Computed values

[r²SCAN] (001) LaPd8Cu4 surface (space group No. 139): vacuum work function = 4.44 eV
[r²SCAN] (301) Mg8In surface (space group No. 139): vacuum work function = 3.88 eV
[r²SCAN] (001) CeOs2Si2 surface (space group No. 139): vacuum work function = 2.12 eV
[r²SCAN] V8Ni (space group I4/mmm), (001) surface, no spin: vacuum work function = 3.76 eV